DFT results

We ran PBE+D3(BJ) on 1T-hafnium disulphide [No. 164] (+2% uniaxial strain along [1-100], other dimensions held) and found that its directionally averaged hole effective mass (harmonic mean) is 0.700 mₑ, its total energy per atom referenced to zero strain is 3.665 meV/atom and its σ<sub>uniaxial</sub> (tensile > 0) is 2.812 GPa.

When tetragonal Sm<sub>2</sub>CrAlO<sub>6</sub> [No. 123] (at 4.5 GPa) is calculated with PBE, the cell volume per atom is 11 Å³ per atom.

We ran PBEsol on rhombohedral Y<sub>3</sub>LuO<sub>6</sub> [No. 146] (+3.6% biaxial strain in the (0001) plane) and found that its theoretical bandgap energy is 3.6 eV.

We ran PBE on monoclinic NbW<sub>3</sub>Si<sub>8</sub> [No. 12] and found that its theoretical bandgap energy is 0.0 eV.

When tetragonal ordered W<sub>0.75</sub>Mo<sub>0.25</sub>O<sub>3</sub> [No. 107] (+2% uniaxial strain along [110]) is calculated with PBE (remark: doubtful: the gap is so narrow that the bands may be inverted), the CBM effective mass is 0.23 mₑ.

When monoclinic CoNi<sub>3</sub>Ge<sub>2</sub>Si<sub>2</sub> [No. 6] (+1.6% biaxial strain in the (010) plane, other dimensions held) is calculated with PET-OMat-S (machine-learned potential), the total energy per atom referenced to zero strain is 6.721 meV/atom and the avg. in-plane stress (+ = tension) is 5.092 GPa.

We ran PBEsol on rhombohedral CaPbSe<sub>2</sub> [No. 166] and found that its unit cell dimension a is 4.233 Å, its cell parameter along the c axis is 20.98 Å, its density is 6.201 g/cm^3 and its average nearest-neighbor distance ⟨d<sub>NN</sub>⟩ is 2.979 Å.

We ran PBE+D3(BJ) on hexagonal MoVS<sub>4</sub> [No. 187] (-1% uniaxial strain along [1-100]) and found that its unit cell dimension a is 3.122 Å, its cell parameter along the c axis is 11.83 Å, its density is 4.548 g/cm^3, its average nearest-neighbor distance ⟨d<sub>NN</sub>⟩ is 2.361 Å, its shortest bond length from V to its first coordination sphere is 2.333 Å and its longest V bond length in the first coordination shell is 2.341 Å.

When trigonal TiSiC<sub>2</sub> [No. 156] (+2.4% biaxial strain in the (0001) plane) is calculated with GLLB-SC (remark: doubtful), the directionally averaged hole effective mass (harmonic mean) is 0.589 mₑ.

When hexagonal ordered Ge<sub>1.5</sub>Sn<sub>1.5</sub>N<sub>4</sub> [No. 174] is calculated with PBE, the enthalpy of formation is 0.2 eV atom⁻¹.

When VSnTe4 [P2/m] (+2.25% shear strain between [100] and [010]) is calculated with LDA, the average DOS within approximately ±0.4 eV of the Fermi level is 0.807 states/eV per atom and the maximum local spin moment is 0.000 μ_B.

When tetragonal HfSn<sub>3</sub>Se<sub>8</sub> [No. 115] is calculated with PBE+D3(BJ), the unit cell dimension a is 4.476 Å, the cell parameter along the c axis is 15.55 Å, the density is 6.218 g/cm^3, the average nearest-neighbor distance ⟨d<sub>NN</sub>⟩ is 2.638 Å, the shortest bond length from Se to its first coordination sphere is 2.570 Å and the longest Se bond length in the first coordination shell is 2.675 Å.